Calculated properties

Substitutional nitrogen in diamond-cubic Ge (space group Fd$\bar{3}$m) (at the measured lattice, charge 0, Td symmetry, local vibrational mode: the only one, 3-fold degenerate) was studied in DFT (r2SCAN) (remark: the cell may be too small; may depend on the cell's size and k-points), where its kinetic energy distribution (KED) fraction for the N atom in the defect equals 0.86, its largest single-atom fractional contribution to the mode kinetic energy among the 4 Ge neighbors 2.14 Å away from the N of the defect equals 0.03, its mode KE fraction on one Ge at 2.14 Å from defect N (2nd highest of 4 values) equals 0.03, its kinetic energy fraction of the mode localised on the 3rd largest contributor of the 4 Ge neighbours at 2.14 Å from the defect N equals 0.03 and its kinetic energy fraction of the mode localized on the 4th largest contributor of the 4 Ge neighbors at 2.14 Å from the defect N equals 0.03.
a substitutional As impurity at a lattice site 1.8 Å beneath the (100) surface of Ir was studied in rev-vdW-DF2 (remark: this method missed its lab check on pure metals; the real surface reconstructs, unlike this one; metastable, as a structure with a displaced host atom lies lower), where its substitutional incorporation energy (As source: gaseous AsH$_{3}$ minus 3/2 H$_{2}$, Ir sink: crystalline Ir) equals 0.58 eV and its segregation energy relative to the equivalent site 3.8 Å below the surface (negative if this site is favored) equals -0.16 eV.
Within DFT (r2SCAN), off-center Cl on Os's site in Os2Al3 (space group I4/mmm) (remark: not checked against measurements) is found to have a defect formation energy relative to the lowest-energy Cl site at the Os-rich limit where a native defect becomes spontaneous of 1.69 eV, a defect formation energy relative to the lowest-energy Cl site at the Al-rich limit where a native defect becomes spontaneous of 0.00 eV and a formation energy relative to the most stable Cl site, at the midpoint of the chemical potential range of 0.37 eV.
Within RPBE//rev-vdW-DF2, the reaction Ru(cymene)(chd)* → Ru(cyclo[C(CH(CH3)2)CHCHC(CH2)CHCH])(chd)* + H* on Ru(0001) precovered with 0.6 cymene per nm² (1.59 nm² cell, chd: 1,3-cyclohexadiene, cymene: p-cymene) is found to have a transition-state energy relative to that on the clean surface, both referenced to the gas phase of 0.70 eV.
Within r2SCAN-D4//ωB97X-D3(BJ), the gas-phase dissociative electron attachment e⁻ + CoHF → CoH⁻ + F (remark: not checked against measurements; a ground state's spin is unsure) is found to have a thermochemical threshold E$_{th}$(0 K) of 4.18 eV.
Within HSE06 on r2SCAN+rVV10 geometries, Ga-substituted polar orthorhombic Hf$_{0.5}$Zr$_{0.5}$O$_{2}$ with Ga on 6.25% of cation sites and 1.56% of the O sites vacant to compensate it (Hf$_{15}$Zr$_{15}$Ga$_{2}$O$_{63}$ SQS (one configuration), (001) film strained biaxially by +1%, collective polarization reversal, anions crossing the cation planes, Pbcm-mediated) is found to have a calculated band gap (at the transition state) of 4.79 eV.
An O atom (bonded to 1 Ga and 2 Zn; 1.78 Å from the defect) at interstitial H (charge +1; as a hydroxyl; nearest metals Zn at 2.4 Å, Zn at 2.5 Å, Zn at 2.5 Å, Zn at 2.6 Å and Ga at 2.8 Å) in amorphous InGaZnO_x (In/Ga/Zn molar ratio 1/3/6) was studied in DFT (r2SCAN) (remark: not checked against measurements; a learned potential made the glass; without the cell's charged background, about 0.2 eV higher per unit of positive charge; with the core hole its sign may differ), where its initial-state chemical shift of the O 1s binding energy from its mean in the defect-free film equals 0.41 eV and its O 1s BE shift (initial state only, same atom, defective minus pristine) equals 0.52 eV.
Within rev-vdW-DF2, the reaction Si(CH3)(CHCH2)* → SiCHCH2* + CH3* on Cu(111) is found to have a d(Si–C) at the transition state for the bond being cleaved of 2.74 Å, a ν$_{imag}$ of the transition state (magnitude, slab frozen) of 122 cm⁻¹, a q$_{ads}$(TS), net Bader charge of 0.18 e and a zero-point energy correction to the forward activation energy of -0.03 eV.
Within PBE0-D3(BJ)/SMD//B3LYP-D4 with 12 explicit outer waters, the reaction [Co(NH$_{3}$)$_{3}$(H$_{2}$O)$_{3}$]²⁺ + NH$_{3}$ ⇌ [Co(NH$_{3}$)$_{4}$(H$_{2}$O)$_{2}$]²⁺ + H$_{2}$O in aqueous solution (remark: the same calculation in ωB97M-V/SMD missed its lab check; the method's mean absolute error on like measurements is 2.2 log units) is found to have a log10 of the complex formation constant at 25 °C of 2.7.
Within hybrid DFT (HSE06), the oxygen self-interstitial in quartz (SiO$_{2}$) (space group P3$_{2}$21) (charge +1, spin 1/2, about C1 symmetry, nucleus: Si with 4 O at 1.60 to 1.64 Å, 3.92 Å from the atom with the most spin) (remark: the isotropic part lacks core polarization) is found to have an eigenvalue of A(²⁹Si) closest to zero of -0.01 MHz, a median-magnitude eigenvalue of A(²⁹Si) of 0.81 MHz and a ²⁹Si principal hyperfine coupling constant of largest magnitude of 0.85 MHz.
The reaction [CH3S]* + Hf(NMe2)4 → NMe2* + [CH3S]Hf(NMe2)3 (Hf(NMe2)4 = tetrakis(dimethylamido)hafnium) at a full inhibitor layer of methanethiol (bound by MeSH → CH3S* + ½ H2; 8.1 per nm²) on clean (110) facet of W (1.48 nm² slab cell, gas phase at 10 Pa) was studied in transition-state theory on r2SCAN+rVV10 (remark: not checked against measurements; from a constrained structure, not a true saddle; the final products' energy is unknown; with estimated vibrations), where its log10 of the site-normalised net rate (s⁻¹) at 150 °C, parallel reactions not considered equals -62.3, its log10 of the site-normalised net rate (s⁻¹) at 250 °C, parallel reactions not considered equals -51.7 and its log10 of the site-normalised net rate (s⁻¹) at 350 °C, parallel reactions not considered equals -44.5.
SiClF$_{3}$(ads) → SiF$_{3}$(ads) + Cl(ads) on Si-terminated Mo$_{5}$Si$_{3}$(110) was studied in harmonic transition-state theory on rev-vdW-DF2 (remark: this method missed its lab check on barriers), where its log10 of the forward rate constant in s⁻¹ at 200 °C equals 6.8, its log10 of the forward rate constant in s⁻¹ at 300 °C equals 7.7, its log10 of the forward rate constant in s⁻¹ at 400 °C equals 8.3, its log10(k$_{rev}$/s⁻¹) at 300 °C, per site at unit coverages equals -3.7 and its reactive sticking coefficient at 300 °C (log10) equals -6.0.